Computed values

DFT-PBEsol run on ordered AlP0.75As0.25 (space group Amm2, orthorhombic) finished: volume = 21.1 Å³ per atom
AM05 run on ZrRhAuZn (space group I-4m2, tetragonal) finished: volume = 15.9 Å³ per atom
DFT-r2SCAN run on Mo3Ru4Al (space group Cmmm) finished: volume = 14.2 Å³ per atom
PET-OMat-S (machine-learned potential) run on Pd2In3 (space group P-3m1), -0.8% biaxial strain in the (0001) plane finished: volume = 20.6 Å³ per atom
HSEsol run on Pb2SnS2Se (space group P3m1, trigonal) finished: volume = 25.9 Å³ per atom
DFT-r2SCAN run on Mn2CoIn (space group F-43m) (remark: not the ground state) finished: volume = 14.7 Å³ per atom
DFT-HSE06 run on Co2SnPb3 (space group Fmm2, orthorhombic) finished: volume = 19.7 Å³ per atom
DFT-PBEsol run on ZrCuAl (space group P-6m2) finished: volume = 16.5 Å³ per atom
DFT-HSE06 run on ordered Ti4Zn0.5Cd0.5 (space group Cmmm, orthorhombic) finished: volume = 17.2 Å³ per atom
vdW-DF-cx run on NbRuCu (space group P6_3/mmc, hexagonal) finished: volume = 14.2 Å³ per atom
DFT-PBEsol run on LaCuSnS3 (space group P21/m), -1% biaxial strain in the (001) plane finished: volume = 22.6 Å³ per atom
DFT-PBEsol run on Ta2CN (space group P3m1, trigonal), biaxially strained by -2% in the (0001) plane finished: volume = 13.0 Å³ per atom
DFT-r2SCAN run on Hf3Ti3Fe4Ni2 (space group I4/mmm, tetragonal) finished: volume = 14.2 Å³ per atom
SevenNet-0 (machine-learned potential) run on CdNbPt2 (space group P4/mmm, tetragonal) finished: volume = 17.5 Å³ per atom
PET-MAD-S 1.6 (machine-learned potential) run on TiNbZn2 (space group P4/mmm, tetragonal), [100] axis strained uniaxially by -1% finished: volume = 15.4 Å³ per atom
DFT-PBEsol run on Ag2ScSn (space group P4/mmm) finished: volume = 19.2 Å³ per atom
DFT (LDA) run on Cu2AlGaS4 (space group I-4) finished: volume = 17.7 Å³ per atom
rVV10 run on Te4Sb3AsCl4 (space group Cm, monoclinic), biaxially strained by -2% in the (001) plane finished: volume = 30.9 Å³ per atom
DFT-r2SCAN run on Ba2Rh2Zn (space group R-3m, rhombohedral), biaxially strained by -1.6% in the (0001) plane finished: volume = 32.2 Å³ per atom
DFT-PBEsol run on W2Co6AlCu3 (space group I4mm, tetragonal) finished: volume = 11.6 Å³ per atom
DFT-HSE06 run on HfZrCo2As2 (space group P-4m2, tetragonal) finished: volume = 15.9 Å³ per atom
PET-MAD-S 1.6+D3(BJ) (machine-learned potential) run on NaAgS (space group Cmme) (remark: doubtful: it relaxed to a cell whose proportions differ from the given one's by over 8%) finished: volume = 23.1 Å³ per atom
DFT-PBEsol run on Pb4CdSe5 (space group I4/m) finished: volume = 27.2 Å³ per atom
MACE-MPA-0 (machine-learned potential) run on ordered W0.625Mo0.375 (space group P4/mmm, tetragonal) finished: volume = 15.9 Å³ per atom